| Crystal | Space group | Case | Theory | Electron-phonon resistivity at 300 K [uOhm cm] |
|---|---|---|---|---|
| PtAl7 | C2/m | - | GGA-PBEsol | 11 |
| Ca₄AuGa | P4/mmm, #123 | keeping the Sr₄AuGa lattice | r²SCAN | 34 |